Task: estimate the PBEsol result for C substituting for O (3-fold site) in CaPt2AuO6 (C2/m) (1 in 18).
Answer: ΔE$_{sub}$ 3.01 eV

Q: What does r2SCAN give for a P atom occupying a Si lattice site (PSi) in GeSiCSn (Pmc2$_1$) (1-in-8 replacement)?
A: The ΔE$_{sub}$ is 0.88 eV.

Task: estimate the HSE06 result for a Ge atom occupying a Ga lattice site (GeGa) (site 4 of 4) in Ga$_4$Al$_2$PSb$_5$ (P3m1) (1-in-12 replacement) (remark: doubtful: it includes the strain energy of another functional's geometry).
Answer: ΔE$_{sub}$ 1.35 eV

Task: estimate the SG4 result for a Sn atom occupying an Al lattice site (SnAl) in ordered In$_{0.5}$Al$_{0.5}$S (Ima2) (1-in-8 replacement) (remark: doubtful: it includes the strain energy of another functional's geometry).
Answer: ΔE$_{sub}$ 2.54 eV

Task: estimate the r2SCAN result for Bi substituting for Pb in pyrite-type PbO2 (Pa-3) (1 in 16) (remark: doubtful).
Answer: ΔE$_{sub}$ -0.82 eV

Q: What does PBEsol give for a Pt atom occupying a Pd lattice site (PtPd) (site 1 of 5) in Pd$_{14}$ZnAl (P4/mmm) (1-in-28 replacement)?
A: The ΔE$_{sub}$ is 0.00 eV.

Task: estimate the PET-OMat-S (machine-learned potential) result for a Pd atom occupying a Sb lattice site (PdSb) (6-fold site) in Sb$_4$Te$_3$ (R-3m) (1-in-16 replacement).
Answer: ΔE$_{sub}$ -0.29 eV

Task: estimate the PBEsol result for a Zn atom occupying a Ga lattice site (ZnGa) in Sc$_2$GaAlN$_4$ (Pm) (1-in-4 replacement).
Answer: ΔE$_{sub}$ 2.50 eV

Task: estimate the HSE06 result for S substituting for O in La5Si3O (P63/mcm) (1 in 4).
Answer: ΔE$_{sub}$ 1.49 eV

Task: estimate the PBEsol result for a Zn atom occupying a Co lattice site (ZnCo) in Co$_2$ZrSi$_2$ (I4/mmm) (1-in-10 replacement).
Answer: ΔE$_{sub}$ 1.59 eV

Task: estimate the LDA result for a Pb atom occupying a Sn lattice site (PbSn) in ZnGa$_2$SnN$_4$ (Pmm2) (1-in-4 replacement) (remark: doubtful: it includes the strain energy of another functional's geometry).
Answer: ΔE$_{sub}$ 1.92 eV

Task: estimate the BEEF-vdW result for a Ni atom occupying an Ag lattice site (NiAg) (site 2 of 3) in Ag$_5$Cu$_4$ (C2/m) (1-in-20 replacement) (remark: doubtful: it includes the strain energy of another functional's geometry).
Answer: ΔE$_{sub}$ 0.46 eV

Task: estimate the r2SCAN+D3(BJ) result for an As atom occupying a Se lattice site (AsSe) (next to 3 Pt) in Sn$_3$PtS$_6$Se$_2$ (P3m1) (1-in-6 replacement).
Answer: ΔE$_{sub}$ 0.94 eV

Task: estimate the PET-MAD-S 1.6 (machine-learned potential) result for a Sc atom occupying an Y lattice site (ScY) in YNiIn (P31m) (1-in-9 replacement).
Answer: ΔE$_{sub}$ 0.22 eV

Q: What does SOGGA give for Ti substituting for Ir in MoIr3 (P63/mmc) (1 in 18) (remark: doubtful: it includes the strain energy of another functional's geometry)?
A: The ΔE$_{sub}$ is -0.62 eV.

Task: estimate the PET-OMat-S (machine-learned potential) result for an Al atom occupying a Ga lattice site (AlGa) in Ti$_3$GaC (R-3m) (1-in-7 replacement).
Answer: ΔE$_{sub}$ 0.14 eV

Task: estimate the N12 result for Nb substituting for Zr in ZrNiGa (P-62m) (1 in 9) (remark: doubtful: it includes the strain energy of another functional's geometry).
Answer: ΔE$_{sub}$ 0.94 eV

Task: estimate the LDA result for a Cl atom occupying a Se lattice site (ClSe) in ordered HgSe$_{0.25}$Te$_{0.75}$ (Pmn2$_1$) (1-in-4 replacement) (remark: doubtful: it includes the strain energy of another functional's geometry).
Answer: ΔE$_{sub}$ -0.19 eV

Q: What does r2SCAN+rVV10 give for an As atom occupying a S lattice site (AsS) (next to 1 Mg and 3 Mn) in Mg$_2$CrMn$_3$S$_8$ (R-3m) (1-in-16 replacement)?
A: The ΔE$_{sub}$ is 1.57 eV.

Task: estimate the rVV10 result for P substituting for S (site 1 of 5) in Pb4Sn2S5Se (Pm) (1 in 20) (remark: doubtful).
Answer: ΔE$_{sub}$ 1.69 eV

Q: What does optB88-vdW give for Cl substituting for S (site 1 of 2) in Nb2S (C2/m) (1 in 12) (remark: doubtful: it includes the strain energy of another functional's geometry)?
A: The ΔE$_{sub}$ is 1.55 eV.

Q: What does vdW-DF2 give for Y substituting for Zr in K2Li2ZrTe4 (C2) (1 in 4) (remark: doubtful: it includes the strain energy of another functional's geometry)?
A: The ΔE$_{sub}$ is 0.08 eV.

Task: estimate the optPBE-vdW result for Se substituting for O (2-fold site) in CuSiO3 (Pmma) (1 in 18) (remark: not the ground state; doubtful: it includes the strain energy of another functional's geometry).
Answer: ΔE$_{sub}$ 4.04 eV

Task: estimate the r2SCAN result for a Sn atom occupying a Ga lattice site (SnGa) (next to 4 As) in In$_2$GaAs$_2$Sb (Pmm2) (1-in-4 replacement).
Answer: ΔE$_{sub}$ 0.96 eV